First-principles data

polar orthorhombic (Pca21) HfO2 with Ba on 3.12% of the cation sites and compensating vacancies on 1.56% of the O sites, (111) film at -1% biaxial strain, one quasi-random Hf31BaO63 cell, uniform polarization reversal through the tetragonal structure by r2SCAN (remark: not checked against measurements) → energy barrier for polarization reversal 81.0 meV per formula unit, end-point energy difference of the switching path (final minus initial) at fixed dopant arrangement 60.8 meV per formula unit, P_sp (half the switching charge along c) 49.1 μC/cm2
polar orthorhombic Hf0.5Zr0.5O2 (space group 29) with cation-site Fe at 18.8% and compensating O vacancies on 4.69% of the O sublattice, stress-free, single Hf13Zr13Fe6O61 special quasirandom structure, collective polarization reversal through the Pbcm intermediate with oxygen crossing the cation planes by r2SCAN (remark: not checked against measurements; an electronic state is unsure) → energy barrier for polarization reversal 148.0 meV per formula unit, end-point energy difference of the switching path (final minus initial) at fixed dopant arrangement 31.8 meV per formula unit, P_sp (half the switching charge along c) 73.8 μC/cm2